Calculated properties

With DFT-HSE06, we obtain for KPd2O3 (#166) a computed widest gap near the Fermi level of 1.827 eV and a computed gap between filled and empty levels of 1.827 eV. With SevenNet-l3i5 (machine-learned potential), we obtain for the neutral Li vacancy (site 4 of 4) in Li6Cl5Br (#10) (24-atom cell, chemical potentials of the pure elements) a formation energy of 3.91 eV. Calculations on Au2Cu2In3Sn (#156) with DFT (LDA) yield a density of states within about 0.4 eV of the Fermi level of 0.392 states/eV per atom. Calculations on RhCo(11-20) (#187) (slab thickness = 5.3 Å) with DFT-PBE yield a density of states within about 0.2 eV of the Fermi level of 1.312 states/eV per atom, a spin polarisation near the Fermi level of -59.81 % and a largest spin moment on one atom of 2.074 μB. With DFT-PBE, we obtain for the (001) surface of α-Sn (Fd-3m) (6.5 Å film, hydrogen-capped) a computed smallest direct gap of 1.141 eV. Experimentally, bulk Sn (α, Fd-3m) has a band gap of 0.0 eV (0 K). With SevenNet-l3i5 (machine-learned potential), we obtain for N-site C (site 3 of 4) in Si2GeN4 (#11) (substituted fraction x = 1/16) a substitution energy of 2.86 eV. Calculations on NaAgClBr(11-20) (#160) (slab thickness = 6.1 Å) with DFT (LDA) yield an ionization energy of 5.40 eV. Calculations on diamond cubic Si(001) (H-terminated 9.5 Å slab) with WC yield an electron affinity of 3.88 eV. With AM05, we obtain for C-site B (site 3 of 3) in Hf3ZrC3N (#160) (substituted fraction x = 1/12) a density of states within about 0.4 eV of the Fermi level of 0.165 states/eV per atom. Calculations on Fe2Ni4LiZnAl4 (Pm) with MACE-MPA-0 (machine-learned potential) yield an energy of mixing from FeNi2ZnAl2 and FeNi2LiAl2 in the Pm structure of -0.350 meV/atom. With optB88-vdW, we obtain for Ba2TaZrO6 (#123) a density of states within about 0.4 eV of the Fermi level of 0.189 states/eV per atom. Calculations on La4Pt4Bi3Sb (#215) with DFT-PBEsol yield a transverse speed of sound in a polycrystal of 1.818 km/s and an elastic Debye temperature of 203.0 K. Calculations on ScAl2Ga3As6 (P31m) with DFT-PBEsol yield a volume of 23.6 Å³ per atom. Calculations on Cd2Zn3S5(11-20) (#160) (slab thickness = 5.9 Å) with PBE+D3(BJ) yield a computed smallest direct gap of 2.319 eV. Calculations on a freestanding sheet of SnHgSeTe (#160) (2-layer stack) with PBE+D3(BJ) yield a cleavage energy of 0.36 J/m². With DFT (LDA), we obtain for Al-site Cd (next to 8 Al and 4 W) in W2CoAl5 (#123) (substituted fraction x = 1/20) a density of states within about 0.4 eV of the Fermi level of 0.552 states/eV per atom, a spin polarisation near the Fermi level of -34.91 %, a net spin moment of the cell of 6.937 μB and a largest spin moment on one atom of 1.230 μB. Calculations on rhombohedral In2O3(0001) (slab thickness = 9.8 Å) with CHGNet 0.3.0 (machine-learned potential) yield a surface energy of 0.76 J/m². Calculations on Cd3SSe2 (#44) with CHGNet 0.3.0 (machine-learned potential) yield a volume of 28.7 Å³ per atom. Calculations on SrCaMoWO8 (#82) with DFT-PBEsol yield a hole mass (harmonic mean over directions) of 2.442 m_e. With DFT-PBE, we obtain for Al6P3SbAs2 (#5) a mean distance from Sb to its 4 nearest neighbours of 2.621 Å and a mean distance from As to its 4 nearest neighbours of 2.469 Å. Calculations on VMoN2(10-10) (#164) (slab thickness = 9.6 Å) with DFT-r2SCAN yield a density of states within about 0.2 eV of the Fermi level of 0.480 states/eV per atom. With rigid-ion Morse (force field), we obtain for BaCaSr2Zr4O12 (#44) (remark: doubtful: the cell and its end members may not have kept one structure) an energy of mixing from BaSrZr2O6 and CaSrZr2O6 in the Amm2 structure of 1.845 meV/atom. With DFT-PBE, we obtain for Ta2WN3(10-10) (#189) (slab thickness = 4.5 Å) a density of states within about 0.2 eV of the Fermi level of 0.652 states/eV per atom. Calculations on Cr3AlO4Cl4 (#38) with rev-vdW-DF2 yield a magnetic moment of 0.75 μB per atom. Calculations on SnGeSeTe(11-20) (#160) (slab thickness = 4.2 Å) with DFT-PBE yield a mean distance to the nearest neighbour of 2.700 Å, a distance between the film's outermost nuclei of 2.022 Å and a shortest distance between two atoms of 2.600 Å. With DFT-PBEsol, we obtain for FeNiB (#46) a density of states within about 0.2 eV of the Fermi level of 0.792 states/eV per atom, a spin polarisation near the Fermi level of -33.90 % and a largest spin moment on one atom of 1.814 μB. Calculations on neutral interstitial Fe in Sr2FeH6 (#225) (36-atom cell, chemical potentials of the pure elements) with DFT-PBE yield a formation energy of 2.47 eV. With DFT-PBEsol, we obtain for TiW(100) (#65) (slab thickness = 11.0 Å) a density of states within about 0.2 eV of the Fermi level of 1.290 states/eV per atom. With DFT-r2SCAN, we obtain for In2AlAs2Sb(100) (#44) (slab thickness = 4.4 Å) an electron affinity of 3.69 eV. With DFT-PBE, we obtain for CdZn3O4 (#115) a lattice constant a of 3.346 Å and a lattice constant c of 9.601 Å. Calculations on Ni2TlSe2(101) (#139) (slab thickness = 11.0 Å) with r2SCAN+rVV10 (remark: doubtful: it includes the strain energy of another functional's geometry) yield a surface energy of 0.59 J/m². With DFT-PBEsol, we obtain for cubic NbC(110) (slab thickness = 12.6 Å) a surface energy of 3.39 J/m². Experiment gives NbC (Fm-3m) a mean surface energy of 2.35 J/m².